DFT results

We ran DFT (PBEsol) on CdZn4S5 (cadmium zinc sulfide) in R3m, No. 160 and found that its lowest optical phonon at the zone centre (negative if imaginary) is 39.16 cm⁻¹.
We ran DFT (LDA) on HfNi6Ge3Si3 in P-6m2, No. 187 (remark: doubtful: it includes the strain energy of another functional's geometry) and found that its energy of formation is -0.51 eV/atom.